Simulation summary

Compound, Symmetry, Method, Polycrystalline shear modulus in the Voigt-Reuss-Hill approximation [GPa], Hill Young's modulus EH [GPa], C11 [GPa], C12 [GPa], C13 [GPa], C33 [GPa]
ordered Sc0.25In0.375Ga0.375N, P3m1, PET-MAD-S 1.6 (machine-learned potential), 62.79, 165.7, 243.1, 110.6, 105.4, 250.7
LiOsF6, P312, GAM, 14.75, 37.64, 47.33, 16.76, 16.00, 61.38